Calculated properties

In$_{2}$Ga$_{8}$As$_{5}$Sb$_{5}$ (Cm), -1% isotropic strain within the (001) plane by PBEsol => mean atomic volume 26.4 Å3/atom
gallium(III) antimonide-I by PBEsol => D$_{calc}$ 5.563 g/cm^3, mean NN distance 2.648 angstrom, cell parameter a 6.115 angstrom, average nearest-neighbor distance at the 4-coordinate Sb site 2.648 angstrom [experimental value: density = 5.65 g/cm³ (zinc blende), a = 6.095 Å (diamond-like)]
TiMoN (C2) by SevenNet-l3i5 (machine-learned potential) => polycrystalline transverse sound velocity 3.450 km/s, Debye characteristic temperature from elastic data 500.9 K
In$_{2}$AlBAs$_{4}$ (Cm) by PET-OMAD-S (machine-learned potential) (remark: without LO-TO splitting) => highest optical phonon frequency at Γ 524 cm^-1